HISS gives the N$_\text{O}$ defect in monoclinic ZrO$_{2}$ (space group #14) (O site in a shell of 3 Zr, mean radius 2.09 Å, charge states 0 and -1 with net moments of 1 μB and 0 μB respectively, the -1 state being metastable) (remark: one charge is never the lowest (negative U); this method missed its lab check) a trap level E$_{t}$ − E$_{v}$ (0/-1) of 2.75 eV and a trap depth E$_{c}$ − E$_{t}$ (0/-1) of 3.39 eV.
HSE06 gives the P$_\text{C}$-H$_\text{i}$ complex in 4H-SiC (C k-site, spin moment 0 μB at q = +2, 1 μB at q = +1, not the ground-state structure at q = +1 but a metastable one) (remark: one charge is never the lowest (negative U); it has rearranged away from the named sites; the pair isn't bound at some charges) a trap level E$_{t}$ − E$_{v}$ (+2/+1) of 2.69 eV and a trap depth E$_{c}$ − E$_{t}$ (+2/+1) of 0.45 eV.
DD-r2SCAN predicts that P on Si's site next to a vacancy of Si in alpha-quartz SiO2 (space group P3221) (net spin 2 μB at charge +1 and 1 μB at charge 0) has a trap level E$_{t}$ − E$_{v}$ (+1/0) of 4.16 eV and a trap depth E$_{c}$ − E$_{t}$ (+1/0) of 6.42 eV.
HSEsol predicts that the N$_\text{O}$-Zn$_\text{i}$ complex in ZnO (global-minimum configuration found for each charge state) (remark: not checked against measurements) has a trap level E$_{t}$ − E$_{v}$ (+2/+1) of 0.05 eV, a pressure coefficient of ε(+2/+1) − E$_{V}$ of -19 meV/GPa and a pressure derivative of the (+2/+1) level depth below the conduction-band minimum of 33 meV/GPa.
r2SCAN predicts that F on O's site next to La on Hf's site in HfO2 (space group Pca21) (in its lowest form at each charge) (remark: not checked against measurements) has a trap level E$_{t}$ − E$_{v}$ (0/-2) of 4.68 eV, a pressure coefficient of ε(0/-2) − E$_{V}$ of 9 meV/GPa and a pressure derivative of the (0/-2) level depth below the conduction-band minimum of 2 meV/GPa.
HISS predicts that Te on O's site in α-Al2O3 (space group R-3c) (net spin 1 μB at charge +1 and 0 μB at charge 0) (remark: this method missed its lab check) has a trap level E$_{t}$ − E$_{v}$ (+1/0) of 4.26 eV and a trap depth E$_{c}$ − E$_{t}$ (+1/0) of 5.18 eV.
HISS predicts that the F$_\text{O}$ defect in alpha-quartz GeO$_{2}$ (M$_{tot}$ = 0 μ_B at q = +1, M$_{tot}$ = 1 μ_B at q = 0) (remark: one charge is never the lowest (negative U); this method missed its lab check) has a trap level E$_{t}$ − E$_{v}$ (+1/0) of 5.55 eV and a trap depth E$_{c}$ − E$_{t}$ (+1/0) of 1.36 eV.
HISS predicts that the Ge$_\text{Si}$-Zn$_\text{Si}$ complex in Si (M$_{tot}$ = 2 μ_B at q = 0, M$_{tot}$ = 1 μ_B at q = -1) (remark: the spin is unsure; this method missed its lab check) has a trap level E$_{t}$ − E$_{v}$ (0/-1) of 0.44 eV and a trap depth E$_{c}$ − E$_{t}$ (0/-1) of 0.98 eV.
r2SCAN predicts that the Ti$_\text{Hf}$-V$_\text{Si}$ complex in zircon-type HfSiO$_{4}$ (global-minimum configuration found for each charge state) (remark: not checked against measurements) has a trap level E$_{t}$ − E$_{v}$ (-1/-3) of 1.93 eV, a pressure coefficient of ε(-1/-3) − E$_{V}$ of 14 meV/GPa and a pressure derivative of the (-1/-3) level depth below the conduction-band minimum of 11 meV/GPa.
HSE06 predicts that the Er$_\text{Mg}$ defect in rutile MgF$_{2}$ (space group #136) (remark: a lower state may be missing; the host's gap may be too narrow; this method missed its lab check; 4f levels left out) has a trap level E$_{t}$ − E$_{v}$ (+1/0) of 8.84 eV and a trap depth E$_{c}$ − E$_{t}$ (+1/0) of 0.63 eV.
dielectric-dependent range-separated hybrid r2SCAN gives Co_Mo + H adatom pair in a suspended 2H-MoS$_{2}$ monolayer (remark: its spin or shape changed in this method; such values missed their lab check) a trap level E$_{t}$ − E$_{v}$ (+2/+1) of -0.16 eV, a trap depth E$_{c}$ − E$_{t}$ (+2/+1) of 2.92 eV, a position of the +2/+1 defect transition level relative to E$_{vac}$ of -6.82 eV, a trap level E$_{t}$ − E$_{v}$ (+1/0) of 0.80 eV, a trap depth E$_{c}$ − E$_{t}$ (+1/0) of 1.95 eV and a position of the +1/0 defect transition level relative to E$_{vac}$ of -5.85 eV.
r2SCAN predicts that the Ge$_\text{Al}$-Li$_\text{Al}$ complex in AlN (global-minimum configuration found for each charge state) (remark: the spin is unsure; its two charges lie on unlike sites or axes; not checked against measurements) has a trap level E$_{t}$ − E$_{v}$ (+1/0) of 0.22 eV, a pressure coefficient of ε(+1/0) − E$_{V}$ of -6 meV/GPa and a pressure derivative of the (+1/0) level depth below the conduction-band minimum of 48 meV/GPa.